| crystal | symmetry | system | method | remark | result |
|---|---|---|---|---|---|
| clean Cu(111) | - | S atom (bonded to C and S, and to Cu of the surface; one of 2 alike) of intact adsorbed Me2S2, adsorbate coverage of 1.14 per nm² | RPBE ΔSCF on r2SCAN+rVV10 geometries | not checked against measurements; at best metastable, as a reacted form is lower | core-level S 2p3/2 binding-energy shift (relative to S bonded to C and S in gaseous Me2S2, after adding the adsorbate-free surface's work function) -1.11 eV |
| AP-stacked CdI2-type ZnI2 bilayer in the AbC AcB registry | - | atomic planes listed from the bottom, A/B/C for anions and a/b/c for cations | r2SCAN+rVV10 | rough, as the fitted sliding curve is poor | interlayer shear frequency ωS in the rigid-layer model 11.7 cm⁻¹ |
| α-AlF3(11-20) | - | ligand transfer F* + SiCl4 → Cl* + SiFCl3, which hands Cl to a top Al atom (originally bonded to 5 F), 1.39 nm² cell | r2SCAN+rVV10 | - | Bader charge on the reacting Al atom in the transition state 2.63 e; Bader charge on the reacting F atom in the transition state -0.91 e; Bader charge on the reacting Si atom in the transition state 3.05 e; Bader charge on the reacting Cl atom in the transition state -0.73 e |
| amorphous In-Ga-Zn-O (In:Ga:Zn = 3:1:1) | - | O atom (neighbours Ga at 1.83 Å (which has 4 O), In at 2.09 Å (6 O), In at 2.27 Å (6 O); 2.55 Å from the defect) at an O vacancy with one H 2.1 Å away (charge -1; as H on metal; the missing O was bonded to 1 In and 3 Zn; the metals nearest to the vacant site are Zn at 1.6 Å, Zn at 1.9 Å, In at 2.0 Å, Zn at 2.7 Å and Zn at 3.3 Å) | r2SCAN | such values missed their lab check; a learned potential made the glass; it may ionize in a larger cell; metals trap two of the electrons, and in HSE06 such forms are almost never as stable as charge +1 | ¹⁷O QCC (C_Q) 3.55 MHz; electric-field-gradient (EFG) asymmetry η 0.82 |
| amorphous In-Ga-Zn-O (In:Ga:Zn = 4:2:3) | - | O atom (neighbours Ga at 1.89 Å (which has 4 O), Zn at 1.97 Å (4 O), In at 2.13 Å (5 O), In at 2.21 Å (5 O); 2.91 Å from the defect) at an O vacancy (charge +2; the missing O was bonded to 1 In, 1 Ga and 2 Zn; nearest metals Zn at 2.1 Å, In at 2.5 Å, Ga at 2.6 Å, Zn at 2.7 Å and Zn at 3.5 Å), 1 eV broadening applied, energy calibrant: measured ZnO peak | LAK with a full core hole on r2SCAN geometries | not checked against measurements; a learned potential made the glass; includes a lasting rearrangement of the glass | absorption cross-section at the only O K-edge peak 1.24 Mb |
| wurtzite AlN | P63mc | Cr on Al's site, charge +1, spin 1, about C3v symmetry, nucleus: Al with 4 N at 1.88 to 1.93 Å, 3.11 Å from the atom with the most spin, mean of 3 alike | HSE06 | the isotropic part lacks core polarization | isotropic hyperfine parameter a for ²⁷Al 5.49 MHz; ²⁷Al dipolar hyperfine coupling b (A∥ = a_iso + 2b) 0.90 MHz |
| InP | F-43m, No. 216 | Li interstitial at the P core of the perfect 60° dislocation, Burgers vector 1/2⟨110⟩, line along ⟨110⟩, glide plane (111), core structure: glide set, with a 5/7 ring and a single period, one defect per 16.7 Å of line | r2SCAN | - | dNN(Li), bulk, q = +1 2.54 Å; Löwdin charge of Li in the bulk, charge state +1 0.75 e |
| GaInO4Zn | R3m, No. 160 | sulfur substitutional on oxygen, ordered cell, site: O, coordination: 1 Ga + 3 Zn, charge: 0, defect conc.: 1E+20 cm-3 | HSE06 (partly with r2SCAN force constants) + T-matrix and Boltzmann transport | the same calculation in r2SCAN missed its lab check; the real, disordered material conducts heat much less well | ⟨τph-def⁻¹⟩ at 1.5 THz (mass difference only) 0.026 ns⁻¹ |